First-principles data

compound; system; theory; remark; result
magnesium–indium neutral-atom pair in isolation; state: lowest found, energy reference: free atoms; scalar-relativistic Hartree-Fock; not checked against measurements; "interaction energy at a separation of 1.8 Å 6.072 eV; interaction energy at a separation of 2 Å 3.397 eV; interaction energy at a separation of 2.2 Å 1.980 eV; interaction energy at a separation of 2.4 Å 0.985 eV; interaction energy at a separation of 2.6 Å 0.468 eV; interaction energy at a separation of 2.8 Å 0.222 eV"
yttrium–palladium neutral-atom pair in isolation; state: lowest found, energy reference: free atoms; scalar-relativistic CCSD(T); not checked against measurements; "interaction energy at a separation of 1.5 Å 15.17 eV; interaction energy at a separation of 1.6 Å 7.973 eV; interaction energy at a separation of 1.8 Å 0.581 eV; interaction energy at a separation of 2 Å -2.233 eV; interaction energy at a separation of 2.2 Å -3.120 eV"
an isolated pair of neutral Li and Au atoms; lowest electronic state found, relative to the separate atoms; scalar-relativistic MP2; not checked against measurements; "interaction energy at a separation of 0.125 Å 9757.4 eV; interaction energy at a separation of 0.15 Å 6924.8 eV; interaction energy at a separation of 0.2 Å 3827.8 eV; interaction energy at a separation of 0.25 Å 2346.8 eV; interaction energy at a separation of 0.3 Å 1545.8 eV; interaction energy at a separation of 0.35 Å 1059.5 eV"
an isolated pair of neutral Cu and Ge atoms; lowest electronic state found, relative to the separate atoms; scalar-relativistic LDA; not checked against measurements; "interaction energy at a separation of 0.6 Å 800.2 eV; interaction energy at a separation of 0.7 Å 462.5 eV; interaction energy at a separation of 0.8 Å 274.8 eV; interaction energy at a separation of 0.9 Å 163.5 eV; interaction energy at a separation of 1 Å 95.38 eV; interaction energy at a separation of 1.1 Å 56.32 eV"
rubidium–hafnium neutral-atom pair in isolation; state: lowest found, energy reference: free atoms; scalar-relativistic Hartree-Fock; "not checked against measurements; lacks spin-orbit coupling, which matters here"; "interaction energy at a separation of 1.8 Å 13.27 eV; interaction energy at a separation of 2 Å 7.248 eV; interaction energy at a separation of 2.2 Å 4.114 eV; interaction energy at a separation of 2.4 Å 2.450 eV; interaction energy at a separation of 2.6 Å 1.507 eV; interaction energy at a separation of 2.8 Å 0.939 eV"
an isolated pair of neutral Cu and Cs atoms; lowest electronic state found, relative to the separate atoms; scalar-relativistic LDA; not checked against measurements; "interaction energy at a separation of 1.4 Å 25.74 eV; interaction energy at a separation of 1.5 Å 16.22 eV; interaction energy at a separation of 1.6 Å 9.958 eV; interaction energy at a separation of 1.8 Å 3.124 eV; interaction energy at a separation of 2 Å 0.149 eV; interaction energy at a separation of 2.2 Å -1.193 eV"
potassium–iron neutral-atom pair in isolation; state: lowest found, energy reference: free atoms; scalar-relativistic PBE0; not checked against measurements; "interaction energy at a separation of 1.8 Å 2.624 eV; interaction energy at a separation of 2 Å 1.204 eV; interaction energy at a separation of 2.2 Å 0.422 eV; interaction energy at a separation of 2.4 Å -0.039 eV"
cobalt–copper neutral-atom pair in isolation; state: lowest found, energy reference: free atoms; scalar-relativistic r2SCAN; "not checked against measurements; r2SCAN's free Co atom has a configuration that isn't the lowest in CCSD(T)"; "interaction energy at a separation of 0.9 Å 130.7 eV; interaction energy at a separation of 1 Å 78.34 eV; interaction energy at a separation of 1.1 Å 47.14 eV; interaction energy at a separation of 1.2 Å 28.57 eV; interaction energy at a separation of 1.3 Å 17.40 eV; interaction energy at a separation of 1.4 Å 10.19 eV"
isolated neutral Hf–Hf diatomic system; state: lowest found, energy reference: free atoms; scalar-relativistic r2SCAN; "not checked against measurements; lacks spin-orbit coupling, which matters here"; "interaction energy at a separation of 1.8 Å 3.188 eV; interaction energy at a separation of 2 Å -0.589 eV; interaction energy at a separation of 2.2 Å -2.023 eV"
cobalt–bromine neutral-atom pair in isolation; state: lowest found, energy reference: free atoms; scalar-relativistic CCSD(T); not checked against measurements; "interaction energy at a separation of 0.9 Å 169.5 eV; interaction energy at a separation of 1 Å 102.2 eV; interaction energy at a separation of 1.1 Å 63.12 eV; interaction energy at a separation of 1.2 Å 38.86 eV; interaction energy at a separation of 1.3 Å 23.71 eV; interaction energy at a separation of 1.4 Å 13.99 eV"
manganese–thallium neutral-atom pair in isolation; state: lowest found, energy reference: free atoms; scalar-relativistic r2SCAN; not checked against measurements; "interaction energy at a separation of 0.7 Å 777.8 eV; interaction energy at a separation of 0.8 Å 457.3 eV; interaction energy at a separation of 0.9 Å 282.7 eV"
isolated neutral Hg–Hg diatomic system; state: lowest found, energy reference: free atoms; scalar-relativistic Hartree-Fock; not checked against measurements; "interaction energy at a separation of 2.8 Å 0.595 eV; interaction energy at a separation of 3 Å 0.364 eV"
neon–zirconium neutral-atom pair in isolation; state: lowest found, energy reference: free atoms; scalar-relativistic r2SCAN; "not checked against measurements; r2SCAN's free Zr atom has a configuration that isn't the lowest in CCSD(T)"; "interaction energy at a separation of 0.8 Å 162.1 eV; interaction energy at a separation of 0.9 Å 102.1 eV; interaction energy at a separation of 1 Å 66.84 eV; interaction energy at a separation of 1.1 Å 44.60 eV; interaction energy at a separation of 1.2 Å 29.85 eV; interaction energy at a separation of 1.3 Å 19.86 eV"
molybdenum–tantalum neutral-atom pair in isolation; state: lowest found, energy reference: free atoms; scalar-relativistic CCSD(T); "not checked against measurements; lacks spin-orbit coupling, which matters here; less sure, as one determinant describes the pair poorly"; "interaction energy at a separation of 1.4 Å 22.59 eV; interaction energy at a separation of 1.5 Å 10.71 eV; interaction energy at a separation of 1.6 Å 3.753 eV; interaction energy at a separation of 2 Å -3.440 eV"
fluorine–indium neutral-atom pair in isolation; state: lowest found, energy reference: free atoms; scalar-relativistic CCSD(T); not checked against measurements; "interaction energy at a separation of 0.2 Å 8201.7 eV; interaction energy at a separation of 0.25 Å 5051.8 eV; interaction energy at a separation of 0.3 Å 3309.2 eV; interaction energy at a separation of 0.35 Å 2293.1 eV; interaction energy at a separation of 0.4 Å 1653.0 eV; interaction energy at a separation of 0.45 Å 1206.9 eV"
isolated neutral La–La diatomic system; state: lowest found, energy reference: free atoms; scalar-relativistic r2SCAN; "not checked against measurements; r2SCAN's free La atom has a configuration that isn't the lowest in CCSD(T)"; "interaction energy at a separation of 1.2 Å 156.0 eV; interaction energy at a separation of 1.3 Å 109.8 eV; interaction energy at a separation of 1.4 Å 76.38 eV; interaction energy at a separation of 1.5 Å 51.86 eV; interaction energy at a separation of 1.6 Å 34.28 eV; interaction energy at a separation of 1.8 Å 13.97 eV"